Simulation summary

AgHg2InS4 (Cm)
functional: r2SCAN+rVV10
solar-weighted absorptance of an optically thick sample: 76 %
luminous transmittance T_lum for a 10 nm thin film: 70 %
width of the hyperbolic frequency range: 0.00 eV
mean imaginary part of the interband dielectric function from 800 to 2500 nm: 2.1